Calculations on monoclinic elemental selenium (C2/m, no. 12) with r2SCAN+D3(BJ) yield an energy relative to the P3221 structure of 192.7 meV/atom. Calculations on wurtzite mercury(II) sulfide with RPA@r2SCAN yield an energy relative to the P3221 structure of 57.50 meV/atom.